Computed values

r2SCAN+rVV10 predicts that Mg₂CdZn₂Se₅ in Imm2, orthorhombic has a calculated density of 4.57 g/cm³, an energy above the convex hull of competing phases of 21 meV atom⁻¹ and an E_coh per atom of 3.23 eV atom⁻¹.
r2SCAN+rVV10 gives Li₄HgCdSn₂S₈ in P1, triclinic a calculated density of 3.75 g/cm³, an energy above the convex hull of competing phases of 40 meV atom⁻¹ and an E_coh per atom of 3.40 eV atom⁻¹.
DFT (r2SCAN) predicts that Rb2Ba3Mo3Re2O20 in I-4 has a calculated density of 4.87 g/cm³, an energy above the convex hull of competing phases of 22 meV atom⁻¹ and an E_coh per atom of 5.67 eV atom⁻¹.
DFT (r2SCAN) predicts that Ti5C4Bi in P63/mmc has a calculated density of 6.68 g/cm³, an E_coh per atom of 6.43 eV atom⁻¹ and a density of states at the Fermi level of 0.41 per eV per atom.
r2SCAN+rVV10 predicts that Ge2AsTe3 in Immm has a calculated density of 6.52 g/cm³, an energy above the convex hull of competing phases of 109 meV atom⁻¹, an E_coh per atom of 3.06 eV atom⁻¹ and a density of states at the Fermi level of 0.46 per eV per atom.
DFT (r2SCAN) predicts that KNa₂AuO₂ in C2/c, monoclinic has a calculated density of 4.61 g/cm³ and an E_coh per atom of 3.19 eV atom⁻¹.
DFT (r2SCAN) predicts that Pt₄Cu₃Hg₂ in Cmmm, orthorhombic has a calculated density of 16.43 g/cm³, an energy above the convex hull of competing phases of 89 meV atom⁻¹, an E_coh per atom of 3.99 eV atom⁻¹ and a density of states at the Fermi level of 0.48 per eV per atom.
DFT (r2SCAN) predicts that NbTlB in Cmcm, orthorhombic has a calculated density of 10.13 g/cm³, an E_coh per atom of 5.13 eV atom⁻¹ and a density of states at the Fermi level of 0.428 per eV per atom.
DFT (r2SCAN) gives Be8(SeO5)(SeO4)7 in P1 a calculated density of 3.23 g/cm³, an energy above the convex hull of competing phases of 49 meV atom⁻¹ and an E_coh per atom of 4.30 eV atom⁻¹.
DFT (r2SCAN) predicts that NaMgAlB26C6N20 in P3 has a calculated density of 2.21 g/cm³, an energy above the convex hull of competing phases of 78 meV atom⁻¹ and an E_coh per atom of 6.60 eV atom⁻¹.
Measurements on InTe (tetragonal, I4/mcm) find a density of 6.29 g/cm³. DFT (r2SCAN) gives InTe in C2/m, monoclinic a calculated density of 5.36 g/cm³, an energy above the convex hull of competing phases of 7 meV atom⁻¹ and an E_coh per atom of 2.80 eV atom⁻¹.
DFT (r2SCAN) gives Ni₂RhSi₆ in I4/mmm, tetragonal a calculated density of 5.29 g/cm³, an energy above the convex hull of competing phases of 10 meV atom⁻¹, an E_coh per atom of 5.18 eV atom⁻¹ and a density of states at the Fermi level of 0.16 per eV per atom.
DFT (r2SCAN) predicts that Na₂IrN in P3₁21, trigonal has a calculated density of 5.97 g/cm³ and an E_coh per atom of 3.67 eV atom⁻¹.
DFT (r2SCAN) gives Ru2NbO6 in P-421m a calculated density of 6.57 g/cm³, an E_coh per atom of 5.79 eV atom⁻¹ and a density of states at the Fermi level of 0.165 per eV per atom.
DFT (r2SCAN) gives HfWC₂ in R3m, rhombohedral a calculated density of 14.06 g/cm³, an energy above the convex hull of competing phases of 110 meV atom⁻¹, an E_coh per atom of 7.91 eV atom⁻¹ and a density of states at the Fermi level of 0.02 per eV per atom.
DFT (r2SCAN) gives InGaN2 in P3m1 a calculated density of 6.56 g/cm³, an energy above the convex hull of competing phases of 84 meV atom⁻¹ and an E_coh per atom of 4.00 eV atom⁻¹.